| compound | symmetry | system | functional | remark | ionization energy [eV] |
|---|---|---|---|---|---|
| CsYCdBr6 (11-20) surface | P312 | slab thickness = 7.2 Å | optB88-vdW | - | 6.90 |
| LaPTe | - | (010)-cut slab, ≈8-Å-thick layer with the outermost Te substituted by S, indices in the ordered crystal's lattice basis | DFT-PBEsol | - | 3.98 |
| Ta3TeI7 | P6_3mc | atomically thin sheet, 2-layer stack | HSE06+D3(BJ) | doubtful | 5.69 |
| RbNbCl6 (11-20) surface | R-3m | slab thickness = 14.4 Å | DFT (r2SCAN) | - | 7.66 |